At the DD-PBE0 on HSE06 geometries level, Cd on Ga's site next to P on N's site in wurtzite GaN [P63mc] (charge 0, spin 1/2, about Cs symmetry, nucleus: Ga with 3 N at 1.92 to 1.93 Å and 1 P at 2.23 Å, 2.23 Å from the atom with the most spin) (remark: the isotropic part lacks core polarization) shows an isotropic ⁶⁹Ga hyperfine coupling a of -47.3 MHz and an axial ⁶⁹Ga hyperfine coupling b (A∥ = a + 2b) of 1.86 MHz.

At the PBEsol on HSE06 geometries level, a sulfur atom occupying an oxygen lattice site next to a carbon atom occupying an oxygen lattice site (S_{O}–C_{O}) in monoclinic Ga2O3 (charge +1, spin 1/2, on the O site with 3 Ga at a mean 1.91 Å and the O site with 3 Ga at a mean 1.91 Å, about C1 symmetry, nucleus: Ga with 5 O at 1.92 to 2.09 Å and 1 S at 2.35 Å, 3.32 Å from the atom with the most spin) (remark: this charge is never the stable one; the isotropic part lacks core polarization) shows an isotropic ⁶⁹Ga hyperfine coupling a of 56.9 MHz and an axial ⁶⁹Ga hyperfine coupling b (A∥ = a + 2b) of 3.58 MHz.